Relaxed structures from a DFT study of these cases:
- Pt on Si's site with added H near the interface of SiO2 on Si(001)
- Pt on Si's site near the interface of SiO2 on Si(001)

They can include metastable forms and reference structures, such as a clean host or a free molecule. Learned potentials proposed many of the starting structures, and made any amorphous part.

A periodic cell (H6O86PtSi165, charge -2), relaxed in r2SCAN:
258
Lattice="12.1738 0 0 0 12.1738 0 -0.3008 0.1299 29.8115" pbc="T T T"
O 5.984 6.077 0.089
Si 9.374 11.249 0.117
O 3.823 1.396 0.187
Si 2.472 8.95 0.404
Si 2.275 0.927 0.535
O 10.443 10.099 0.479
Si 4.495 5.558 0.632
Si 11.74 7.68 0.633
Si 7.13 10.569 0.632
Si 5.297 1.93 0.691
Si 11.927 3.919 0.726
Si 7.468 6.626 0.674
Si 9.578 3.297 0.89
O 9.891 0.325 0.988
Si 2.337 10.987 1.673
Si 3.533 7.345 1.822
Si 6.128 0.089 1.915
Si 1.141 2.444 1.938
Si 7.217 8.594 1.935
Si 10.928 9.436 1.927
Si 8.432 4.978 2.033
Si 12.122 5.875 1.981
Si 4.838 3.744 2.064
Si 9.682 1.404 2.209
Si 4.186 11.571 3.137
Si 5.338 8.018 3.243
Si 0.534 10.423 3.164
Si 2.939 3.151 3.314
Si 1.783 6.65 3.263
Si 9.057 9.101 3.329
Si 7.824 0.7 3.421
Si 11.608 1.788 3.434
Si 6.66 4.293 3.406
Si 10.268 5.567 3.386
Si 1.145 8.561 4.548
Si 3.567 1.23 4.558
Si 6.012 6.188 4.643
Si 4.761 9.82 4.622
Si 10.911 3.684 4.678
Si 2.39 4.928 4.724
Si 8.458 10.974 4.66
Si -0.027 12.121 4.717
Si 7.227 2.489 4.781
Si 9.675 7.357 4.762
Si 1.802 0.62 6.014
Si 5.354 1.847 6.019
Si 0.546 4.317 6.046
Si 4.225 5.541 6.046
Si 11.543 7.988 6.027
Si 2.948 9.171 5.98
Si 6.602 10.394 5.995
Si 10.28 11.567 6.038
Si 9.101 3.076 6.055
Si 7.822 6.751 6.058
Si 6.001 0.037 7.386
Si 9.695 1.239 7.388
Si 1.171 2.464 7.366
Si 4.804 3.685 7.385
Si 8.476 4.904 7.383
Si -0.044 6.149 7.391
Si 3.588 7.368 7.385
Si 7.211 8.592 7.387
Si 10.903 9.781 7.424
Si 2.377 10.985 7.388
Si 7.846 0.663 8.732
Si 11.517 1.869 8.734
Si 2.98 3.09 8.748
Si 6.66 4.273 8.725
Si 10.295 5.536 8.739
Si 9.04 9.182 8.746
Si 1.776 6.74 8.757
Si 5.415 7.962 8.765
Si 0.557 10.42 8.775
Si 4.189 11.587 8.764
Si -0.04 0.092 10.139
Si 3.58 1.261 10.118
Si 7.263 2.478 10.124
Si 10.939 3.705 10.094
Si 2.396 4.905 10.119
Si 6.057 6.094 10.075
Si 9.632 7.343 10.082
Si 1.141 8.567 10.102
Si 4.793 9.775 10.137
Si 8.464 11.033 10.103
Si 4.263 5.487 11.439
Si 11.448 7.953 11.403
Si 1.769 0.702 11.54
Si 5.417 1.869 11.469
Si 9.108 3.124 11.46
Si 0.567 4.345 11.484
Si 7.85 6.701 11.482
Si 2.971 9.094 11.479
Si 6.635 10.43 11.456
Si 10.29 11.664 11.476
Si 0.05 6.234 12.76
Si 3.592 7.224 12.817
Si 7.242 8.586 12.756
Si 10.88 9.793 12.759
Si 2.35 10.953 12.786
Si 6.027 0.073 12.851
Si 9.725 1.341 12.856
Si 1.215 2.573 12.945
Si 4.817 3.673 12.853
Si 8.502 4.891 12.898
Si 10.434 5.587 14.126
Si 5.406 8.012 14.084
Si 9.03 9.239 14.1
Si 0.534 10.287 14.131
Si 4.149 11.597 14.143
Si 7.868 0.78 14.194
Si 6.624 4.258 14.235
Pt 1.807 6.8 14.182
Si 11.539 1.928 14.285
Si 3.052 3.214 14.365
Si 6.141 6.25 15.396
Si 9.83 7.466 15.395
Si 4.779 9.783 15.519
Si 8.403 11.08 15.464
Si -0.085 12.116 15.459
Si 3.567 1.191 15.61
Si 10.915 3.797 15.639
Si 2.818 5.322 15.618
Si 1.087 8.496 15.607
Si 7.15 2.446 15.757
Si 8.051 6.672 16.589
O 1.663 5.015 16.748
Si 1.81 0.109 16.824
Si 2.842 9.369 16.822
Si 6.429 10.956 16.758
Si 10.308 11.376 16.802
Si 8.891 3.628 16.871
Si 11.339 8.487 16.884
Si 5.51 1.09 16.984
Si 4.639 5.662 17.049
O 8.354 5.157 17.151
Si 0.294 4.462 17.359
O 10.698 9.9 17.432
O 2.465 10.879 17.356
H 5.177 4.48 17.797
O 7.813 7.708 17.836
H 10.056 0.129 17.94
O 1.263 0.727 18.239
O 11.497 7.595 18.249
O 3.167 8.447 18.169
O 6.875 10.229 18.187
O 9.246 3.159 18.415
O 0.756 3.265 18.377
Si 4.268 7.351 18.653
Si 11.635 6.093 18.816
Si 7.067 8.743 18.805
Si 1.501 2.051 19.108
O 5.597 8.164 19.145
Si 4.547 1.401 19.186
O 3.119 2.233 19.254
O 10.159 5.588 19.282
Si 9.593 4.128 19.669
O 4.291 12.077 19.815
O 0.416 6.18 20.132
O 3.731 6.701 20.089
O 5.549 2.187 20.21
O 7.958 8.856 20.154
O 0.761 1.856 20.547
O 10.743 3.384 20.509
O 8.282 4.417 20.539
H 2.145 10.93 20.563
O 6.04 5.699 20.843
H 2.39 7.842 20.941
Si 3.451 11.381 21.03
O 7.932 1.509 21.112
O 10.522 0.867 21.196
Si 11.502 2.167 21.219
O 8.628 11.187 21.176
Si 4.654 6.336 21.379
Si 6.464 2.034 21.529
Si 8.151 9.685 21.517
Si 7.186 4.862 21.599
Si 0.542 6.85 21.586
O 1.738 7.934 21.648
Si 9.031 0.474 21.688
O 4.264 10.131 21.668
O 11.351 7.6 22.023
O 3.263 0.313 22.213
O 6.585 3.492 22.235
O 4.972 7.668 22.228
O 3.936 5.211 22.301
O 6.755 9.676 22.32
O 9.277 9.07 22.482
O 5.787 1.019 22.61
O 0.775 5.626 22.629
Si 5.23 9.223 22.571
O 11.748 2.635 22.755
O 7.739 5.806 22.799
Si 4.27 1.098 23.193
O 3.845 2.652 23.181
O 9.959 4.569 23.199
Si 10.434 8.217 23.18
O 8.952 0.577 23.308
Si 3.843 4.208 23.566
Si 10.982 3.514 23.869
Si 8.95 5.65 23.856
O 9.733 7.043 24.065
Si 1.064 5.294 24.169
O 11.327 9.114 24.205
O 4.979 9.424 24.175
O 2.438 4.481 24.31
O 11.253 0.242 24.465
Si 9.811 0.957 24.61
O 5.022 4.505 24.649
O 4.213 0.421 24.673
O 10.077 2.54 24.787
O -0.112 4.333 24.753
O 1.135 6.666 25.008
O 1.661 11.991 24.952
O 4.793 7.045 25.133
O 8.418 5.12 25.279
Si 5.425 8.502 25.433
O 7.052 8.481 25.592
Si 0.187 12.156 25.6
Si 3.053 12.263 25.749
Si 4.937 5.603 25.837
Si 11.177 9.359 25.807
O 9.047 0.463 25.92
O 9.58 9.413 26.047
O -0.265 10.74 26.284
Si 1.112 7.364 26.462
O 2.255 8.51 26.491
O 0.292 1.312 26.565
O 11.857 8.124 26.628
Si 8.073 9.253 26.595
O 2.888 1.387 26.713
Si 7.752 5.061 26.741
O 6.277 5.717 26.724
O 3.273 10.996 26.723
O 3.675 5.233 26.758
O 7.455 10.74 26.801
O 4.812 8.982 26.859
O 7.467 3.531 27.168
Si 3.314 9.47 27.246
Si 8.267 12.083 27.196
Si 1.543 1.921 27.452
O 1.745 3.54 27.611
O 1.38 6.194 27.57
O 7.261 1.018 27.784
Si 2.476 4.997 27.804
O 8.719 5.861 27.772
O 8.187 8.462 27.997
Si 7.289 2.513 28.405
O 9.324 11.704 28.355
Si 8.741 7.151 28.793
O 3.024 9.37 28.834
O 1.27 1.2 28.876
H -0.155 4.295 29.127
O 5.892 2.629 29.23
H 6.058 10.481 29.189
O 8.567 2.805 29.341
O 3.162 5.161 29.264
O 10.274 7.423 29.317
O 0.676 8.46 29.802

A periodic cell (H6O86PtSi165, charge +2), relaxed in HSE06:
258
Lattice="12.1738 0 0 0 12.1738 0 -0.3008 0.1299 29.8115" pbc="T T T"
O 0.976 8.331 0.045
O 5.988 6.082 0.143
Si 9.38 11.263 0.131
O 3.828 1.377 0.269
Si 2.471 8.955 0.42
O 10.434 10.105 0.513
Si 2.274 0.926 0.567
Si 4.497 5.559 0.648
Si 5.308 1.917 0.722
Si 7.476 6.625 0.693
Si 11.734 7.683 0.653
Si 7.138 10.573 0.651
Si 11.915 3.912 0.766
Si 9.57 3.292 0.925
O 9.884 0.312 1.046
Si 2.336 10.984 1.706
Si 3.53 7.344 1.839
Si 10.918 9.438 1.945
Si 6.129 0.077 1.95
Si 1.124 2.436 1.976
Si 12.11 5.875 2.008
Si 7.218 8.597 1.954
Si 4.832 3.741 2.082
Si 8.425 4.974 2.063
Si 9.669 1.401 2.244
Si 0.528 10.419 3.182
Si 4.187 11.56 3.163
Si 2.931 3.146 3.327
Si 1.778 6.644 3.272
Si 5.336 8.014 3.252
Si 6.65 4.286 3.426
Si 10.257 5.561 3.406
Si 9.05 9.098 3.351
Si 7.813 0.691 3.458
Si 11.592 1.784 3.47
Si 3.556 1.223 4.57
Si 6 6.184 4.65
Si 1.138 8.552 4.554
Si 4.764 9.805 4.642
Si 10.883 3.683 4.706
Si 2.373 4.92 4.733
Si 8.453 10.966 4.69
Si -0.04 12.109 4.738
Si 7.21 2.484 4.806
Si 9.661 7.348 4.776
Si 1.789 0.613 6.022
Si 5.335 1.834 6.031
Si 4.211 5.532 6.042
Si 11.533 7.977 6.025
Si 2.94 9.16 5.978
Si 6.604 10.371 6.024
Si 9.072 3.076 6.089
Si 0.528 4.308 6.052
Si 7.807 6.739 6.067
Si 10.271 11.565 6.062
Si 9.676 1.239 7.411
Si 1.149 2.457 7.37
Si 4.782 3.68 7.383
Si 8.431 4.909 7.418
Si -0.067 6.139 7.389
Si 3.576 7.356 7.376
Si 7.215 8.559 7.417
Si 10.887 9.757 7.423
Si 2.366 10.969 7.382
Si 5.992 12.195 7.389
Si 7.827 0.642 8.735
Si 2.964 3.073 8.733
Si 10.28 5.525 8.747
Si 1.761 6.729 8.737
Si 11.508 1.865 8.752
Si 6.602 4.269 8.759
Si 5.391 7.94 8.768
Si 9.053 9.153 8.778
Si 0.535 10.407 8.751
Si 4.168 11.579 8.752
Si -0.074 0.055 10.118
Si 3.569 1.251 10.095
Si 7.238 2.463 10.112
Si 10.893 3.706 10.112
Si 2.378 4.902 10.092
Si 6.002 6.104 10.126
Si 9.629 7.294 10.131
Si 1.128 8.55 10.072
Si 4.801 9.767 10.114
Si 8.436 11.001 10.098
Si 5.404 1.843 11.442
Si 11.485 7.966 11.441
Si 2.928 9.161 11.431
Si 10.252 11.641 11.449
Si 1.746 0.668 11.47
Si 9.066 3.104 11.467
Si 0.602 4.268 11.472
Si 4.171 5.453 11.507
Si 7.818 6.677 11.52
Si 6.61 10.406 11.463
Si 6.007 0.058 12.829
Si 9.674 1.299 12.819
Si -0.081 6.106 12.775
Si 3.605 7.358 12.803
Si 7.184 8.555 12.771
Si 10.806 9.777 12.757
Si 2.338 10.978 12.768
Si 1.185 2.475 12.892
Si 4.83 3.63 12.852
Si 8.446 4.859 12.911
Pt 1.762 6.703 14.14
Si 8.973 9.203 14.122
Si 0.496 10.31 14.051
Si 4.144 11.582 14.121
Si 7.832 0.75 14.17
Si 11.491 1.892 14.198
Si 10.358 5.501 14.222
Si 5.39 7.99 14.198
Si 3.048 3.023 14.264
Si 6.591 4.22 14.296
Si 9.688 7.394 15.415
Si 8.373 11.069 15.445
Si -0.103 12.141 15.411
Si 5.977 6.156 15.492
Si 1.054 8.49 15.495
Si 4.786 9.815 15.533
Si 10.908 3.686 15.639
Si 2.489 4.938 15.564
Si 3.59 1.105 15.651
Si 7.142 2.382 15.762
Si 7.933 6.593 16.669
Si 10.293 11.416 16.725
Si 1.766 0.078 16.802
Si 2.862 9.316 16.787
Si 6.445 10.942 16.787
Si 8.873 3.551 16.905
Si 0.656 4.312 16.919
Si 11.223 8.414 16.872
Si 5.532 1.049 17.025
Si 4.297 5.594 17.003
O 8.28 5.063 17.111
O 10.79 9.933 17.204
O 2.251 10.751 17.238
H 4.691 4.292 17.622
O 0.407 5.739 17.637
H 10.067 0.102 17.914
O 7.853 7.643 17.903
O 1.101 3.283 18.089
O 3.075 8.389 18.117
O 1.288 0.712 18.213
O 6.88 10.16 18.164
O 9.212 3.106 18.432
O 11.353 7.812 18.367
Si 4.152 7.293 18.671
Si 7.032 8.685 18.824
Si 11.701 6.321 18.865
O 5.542 8.074 18.93
Si 1.597 2.064 19.033
O 10.354 5.458 18.97
Si 4.602 1.319 19.243
O 3.203 2.175 19.229
Si 9.656 4.148 19.61
O 4.296 11.997 19.814
O 3.728 6.717 20.137
O 5.634 2.097 20.204
O 0.392 6.325 20.196
O 7.835 8.831 20.202
O 0.774 1.995 20.415
O 8.393 4.646 20.442
O 10.764 3.413 20.477
H 2.116 11.004 20.638
O 6.075 5.732 20.808
O 10.591 0.876 21.13
O 8.005 1.463 21.1
H 2.413 7.957 21.107
O 8.724 11.146 21.13
Si 3.45 11.385 21.094
Si 11.534 2.198 21.181
Si 4.71 6.355 21.41
Si 6.557 2.016 21.535
Si 7.265 4.924 21.544
Si 8.122 9.704 21.543
Si 9.12 0.435 21.666
Si 0.528 6.964 21.677
O 1.685 8.083 21.718
O 4.203 10.1 21.712
O 6.72 3.513 22.112
O 11.31 7.66 22.065
O 3.358 0.366 22.221
O 5.049 7.705 22.207
O 4.004 5.235 22.32
O 6.715 9.819 22.308
O 9.188 9.029 22.52
O 0.807 5.708 22.647
Si 5.236 9.259 22.614
O 5.865 1.074 22.66
O 11.778 2.661 22.704
O 7.773 5.821 22.785
Si 4.342 1.143 23.237
O 3.91 2.69 23.183
O 9.97 4.574 23.205
Si 10.381 8.238 23.239
O 9.052 0.521 23.277
Si 3.88 4.236 23.591
Si 11.006 3.514 23.847
Si 8.957 5.642 23.876
O 9.727 7.036 24.106
Si 1.086 5.316 24.181
O 11.272 9.147 24.24
O 5.003 9.421 24.21
O 2.461 4.505 24.289
O 11.311 0.245 24.488
Si 9.861 0.934 24.606
O 4.245 0.461 24.705
O 10.107 2.522 24.742
O -0.083 4.329 24.72
O 5.048 4.528 24.675
O 1.154 6.666 25.044
O 1.705 12 24.989
O 4.813 7.057 25.167
O 8.405 5.104 25.285
Si 5.442 8.51 25.481
O 7.065 8.504 25.641
Si 0.23 12.155 25.633
Si 3.091 12.282 25.786
O 9.069 0.456 25.907
Si 4.953 5.615 25.871
Si 11.184 9.373 25.851
O 9.596 9.417 26.128
O -0.239 10.745 26.311
Si 1.131 7.375 26.49
O 2.267 8.523 26.527
O 0.324 1.306 26.603
O 11.877 8.132 26.644
Si 8.082 9.27 26.648
O 2.917 1.396 26.76
Si 7.76 5.071 26.757
O 3.69 5.227 26.779
O 6.29 5.729 26.756
O 7.477 10.759 26.848
O 3.311 11.011 26.752
O 4.819 8.987 26.899
O 7.475 3.555 27.216
Si 8.297 12.105 27.201
Si 3.324 9.486 27.272
Si 1.566 1.929 27.481
O 1.756 3.548 27.646
O 1.402 6.205 27.599
O 7.291 1.04 27.784
Si 2.49 5.003 27.821
O 8.733 5.881 27.775
O 8.176 8.477 28.053
Si 7.298 2.518 28.427
O 9.34 11.745 28.385
Si 8.746 7.154 28.802
O 1.287 1.222 28.917
O 3.019 9.393 28.865
H -0.157 4.276 29.171
H 6.036 10.485 29.232
O 5.907 2.598 29.272
O 3.175 5.168 29.287
O 8.562 2.81 29.386
O 10.269 7.42 29.355

A periodic cell (H6O86PtSi165, charge +1, net moment 1 μB), relaxed in HSE06:
258
Lattice="12.1738 0 0 0 12.1738 0 -0.3008 0.1299 29.8115" pbc="T T T"
O 0.966 8.338 0.041
O 5.979 6.091 0.138
Si 9.369 11.272 0.134
O 3.818 1.387 0.26
Si 2.461 8.963 0.421
O 10.426 10.118 0.515
Si 2.265 0.933 0.568
Si 4.489 5.568 0.649
Si 5.298 1.926 0.72
Si 7.467 6.633 0.695
Si 11.724 7.692 0.657
Si 7.127 10.581 0.655
Si 11.906 3.922 0.767
Si 9.561 3.303 0.927
O 9.87 0.329 1.037
Si 2.325 10.992 1.704
Si 3.52 7.352 1.838
Si 6.118 0.087 1.95
Si 10.91 9.447 1.948
Si 1.115 2.446 1.974
Si 12.1 5.884 2.009
Si 7.209 8.605 1.956
Si 4.824 3.75 2.08
Si 8.415 4.984 2.064
Si 9.658 1.411 2.244
Si 0.519 10.429 3.184
Si 4.175 11.572 3.162
Si 2.922 3.157 3.326
Si 1.768 6.655 3.273
Si 5.326 8.023 3.253
Si 6.641 4.297 3.427
Si 10.247 5.572 3.409
Si 9.041 9.109 3.354
Si 7.803 0.701 3.458
Si 11.582 1.796 3.468
Si 3.545 1.236 4.569
Si 1.127 8.562 4.555
Si 4.75 9.816 4.639
Si 10.873 3.693 4.707
Si 2.364 4.931 4.733
Si 5.991 6.193 4.651
Si 8.441 10.977 4.691
Si 12.124 12.122 4.737
Si 7.201 2.495 4.806
Si 9.651 7.359 4.779
Si 1.779 0.627 6.021
Si 5.325 1.847 6.03
Si 4.201 5.544 6.045
Si 11.523 7.988 6.028
Si 2.93 9.171 5.98
Si 6.588 10.382 6.021
Si 9.059 3.089 6.092
Si 0.519 4.32 6.052
Si 7.796 6.749 6.071
Si 10.261 11.579 6.063
Si 5.979 0.033 7.385
Si 9.67 1.253 7.414
Si 1.141 2.47 7.37
Si 4.772 3.692 7.384
Si 8.42 4.919 7.425
Si 12.098 6.149 7.393
Si 3.564 7.367 7.38
Si 7.193 8.572 7.414
Si 10.875 9.772 7.422
Si 2.356 10.984 7.379
Si 7.815 0.654 8.732
Si 2.955 3.088 8.736
Si 1.75 6.74 8.743
Si 0.526 10.423 8.749
Si 11.501 1.887 8.756
Si 6.587 4.284 8.767
Si 10.27 5.537 8.751
Si 5.378 7.947 8.776
Si 9.031 9.167 8.763
Si 4.161 11.587 8.751
Si -0.079 0.073 10.117
Si 3.564 1.263 10.091
Si 7.233 2.473 10.112
Si 10.903 3.728 10.126
Si 2.37 4.912 10.1
Si 5.975 6.108 10.145
Si 9.605 7.318 10.114
Si 1.113 8.569 10.068
Si 4.778 9.774 10.117
Si 8.421 11.011 10.093
Si 5.4 1.849 11.443
Si 11.447 7.989 11.41
Si 2.917 9.154 11.437
Si 10.24 11.658 11.438
Si 1.743 0.691 11.472
Si 9.065 3.116 11.462
Si 0.597 4.317 11.5
Si 4.146 5.467 11.537
Si 7.808 6.683 11.512
Si 6.598 10.404 11.458
Si 10.792 9.797 12.741
Si 6.004 0.056 12.825
Si 9.675 1.313 12.816
Si -0.044 6.21 12.773
Si 3.506 7.352 12.844
Si 7.154 8.547 12.771
Si 2.325 10.985 12.752
Si 1.199 2.502 12.901
Si 4.824 3.625 12.862
Si 8.463 4.871 12.908
Si 0.479 10.34 14.039
Si 8.959 9.204 14.1
Si 4.148 11.541 14.108
Si 7.835 0.749 14.165
Si 11.497 1.912 14.193
Si 10.387 5.529 14.194
Pt 1.77 6.566 14.231
Si 5.353 7.955 14.187
Si 3.076 2.965 14.299
Si 6.604 4.218 14.286
Si 9.688 7.403 15.395
Si 1.061 8.477 15.384
Si 8.375 11.062 15.434
Si -0.102 12.162 15.404
Si 5.982 6.142 15.493
Si 4.791 9.785 15.527
Si 3.602 1.042 15.644
Si 10.937 3.717 15.623
Si 2.604 4.823 15.662
Si 7.157 2.383 15.758
Si 7.942 6.594 16.652
Si 2.846 9.26 16.733
Si 10.303 11.403 16.707
Si 11.265 8.407 16.807
Si 6.449 10.927 16.774
Si 1.772 12.202 16.8
Si 8.901 3.561 16.884
Si 0.705 4.267 16.925
Si 5.544 1.033 17.012
O 8.305 5.07 17.108
Si 4.394 5.495 17.075
O 10.829 9.923 17.167
O 2.217 10.683 17.217
O 0.465 5.694 17.653
H 4.95 4.296 17.767
O 7.847 7.628 17.903
H 10.068 12.237 17.913
O 1.03 3.214 18.12
O 3.071 8.312 18.053
O 1.321 0.645 18.233
O 6.892 10.155 18.158
O 11.404 7.796 18.303
O 9.242 3.115 18.417
Si 4.167 7.259 18.649
Si 11.741 6.318 18.837
Si 7.028 8.678 18.813
O 5.531 8.086 18.931
Si 1.59 2.013 19.038
O 10.388 5.466 18.978
Si 4.602 1.312 19.222
O 3.197 2.162 19.226
Si 9.685 4.151 19.596
O 4.303 11.992 19.811
O 3.735 6.72 20.134
O 5.624 2.095 20.197
O 0.413 6.359 20.184
O 7.826 8.824 20.2
O 0.779 1.937 20.432
O 8.419 4.643 20.437
O 10.781 3.402 20.471
H 2.121 10.996 20.633
O 6.092 5.739 20.797
O 10.582 0.867 21.135
O 7.997 1.453 21.093
H 2.424 7.961 21.108
O 8.719 11.138 21.135
Si 3.455 11.381 21.084
Si 11.537 2.181 21.177
Si 4.721 6.355 21.396
Si 6.551 2.017 21.522
Si 7.282 4.923 21.526
Si 8.117 9.695 21.536
Si 9.111 0.43 21.664
Si 0.54 6.972 21.67
O 1.714 8.072 21.744
O 4.207 10.097 21.708
O 6.726 3.516 22.094
O 11.325 7.677 22.062
O 3.359 0.359 22.217
O 5.057 7.698 22.21
O 4.022 5.229 22.307
O 6.718 9.813 22.316
O 9.186 9.019 22.513
O 0.793 5.705 22.638
Si 5.236 9.254 22.61
O 5.862 1.084 22.658
O 11.778 2.647 22.703
O 7.783 5.817 22.776
Si 4.337 1.143 23.23
O 3.899 2.689 23.183
O 9.976 4.568 23.205
Si 10.385 8.24 23.231
O 9.041 0.523 23.277
Si 3.884 4.238 23.58
Si 11.011 3.506 23.842
Si 8.963 5.639 23.87
O 9.739 7.031 24.097
Si 1.084 5.319 24.169
O 11.264 9.155 24.239
O 4.995 9.42 24.206
O 2.467 4.524 24.277
O 11.302 0.239 24.487
Si 9.854 0.934 24.604
O 4.239 0.462 24.7
O 10.11 2.52 24.742
O -0.074 4.32 24.713
O 5.049 4.527 24.67
O 1.141 6.669 25.033
O 1.696 12.001 24.985
O 4.805 7.057 25.166
O 8.407 5.11 25.281
Si 5.434 8.51 25.478
O 7.057 8.507 25.64
Si 0.223 12.156 25.631
Si 11.176 9.375 25.849
Si 3.084 12.283 25.78
O 9.063 0.459 25.906
Si 4.95 5.613 25.865
O 9.588 9.419 26.128
O -0.245 10.746 26.312
Si 1.124 7.375 26.482
O 2.26 8.525 26.518
O 0.318 1.308 26.598
O 11.87 8.132 26.639
Si 8.073 9.274 26.648
O 6.287 5.732 26.747
O 3.304 11.011 26.744
O 2.91 1.397 26.754
Si 7.76 5.077 26.753
O 3.689 5.222 26.774
O 7.469 10.764 26.841
O 4.809 8.988 26.896
O 7.472 3.56 27.211
Si 8.289 12.109 27.2
Si 3.314 9.487 27.269
Si 1.56 1.929 27.48
O 1.752 3.549 27.641
O 1.399 6.205 27.586
O 7.285 1.048 27.78
Si 2.487 5.004 27.818
O 8.727 5.89 27.772
O 8.165 8.483 28.052
Si 7.291 2.526 28.427
O 9.329 11.746 28.383
Si 8.737 7.161 28.806
O 1.279 1.224 28.913
O 3.006 9.396 28.859
H -0.169 4.288 29.17
H 6.031 10.494 29.231
O 5.897 2.605 29.265
O 3.169 5.175 29.281
O 8.553 2.822 29.384
O 10.26 7.431 29.354
